Simulation summary

| compound | space group | system | method | remark | result |
|---|---|---|---|---|---|
| AlGa₃PSb₃ | Cm | (010) biaxial strain, ε = +1% | DFT (PBEsol) | - | lowest zone-centre optic mode frequency (negative when imaginary) 46.61 cm-1 |
| Zn₃Cd₂S₂Se₃ | R3m | - | r²SCAN+rVV10 | - | average volume per atom 23.4 Å³ per atom |
| InZnSc₂ | P4/mmm | +2.25% shear, axes [100] and [001] | DFT (PBEsol) | - | lowest zone-centre optic mode frequency (negative when imaginary) 112.1 cm-1 |
| VIr | I41/amd | - | DFT-LDA | - | ΔEf -0.42 eV/atom |
| Hg₂MgS₃ | Cc | ε_[010] = +1.2%, uniaxial | DFT (PBEsol) | - | strain energy Es 0.509 meV/atom; stress along the uniaxial loading direction (positive for tension) 0.561 GPa |
| Mo3WO12 | P1 | -1.5% biaxial strain in the (001) plane | r2SCAN meta-GGA | without LO-TO splitting | highest optical phonon frequency at Γ 1038 cm-1 |
| magnesium boron nitride (Mg₃BN₃) | P4/mmm | - | MACE-MPA-0 (machine-learned potential) | without LO-TO splitting | highest optical phonon frequency at Γ 1762 cm-1 |
| ZnNiZr₂ | P4/mmm | - | DFT (PBEsol) | - | bulk modulus 133 GPa |